## triclinic AlTeAt [P-1, #2]
r2SCAN+D3(BJ) results
largest normal-mode wavenumber at the simulation cell's Brillouin-zone center: 383.6 cm^-1

## tetragonal InGaN<sub>2</sub> [P-4m2, #115]
GGA-PBEsol results
largest normal-mode wavenumber at the simulation cell's Brillouin-zone center: 610.9 cm^-1
ΔH<sub>mix</sub> relative to GaN (F-43m) and InN (F-43m): 46.85 meV/atom

## tetragonal GeO [P4/nmm, #129]
r2SCAN+rVV10 results
largest normal-mode wavenumber at the simulation cell's Brillouin-zone center: 566.2 cm^-1

## triclinic Hg<sub>3</sub>As<sub>2</sub>BrCl [P1, #1]
HSE06+D3 results
largest normal-mode wavenumber at the simulation cell's Brillouin-zone center: 271.2 cm^-1
ΔH<sub>mix</sub> relative to Hg<sub>3</sub>As<sub>2</sub>Cl<sub>2</sub> (P-1) and Hg<sub>3</sub>As<sub>2</sub>Br<sub>2</sub> (P-1): 1.330 meV/atom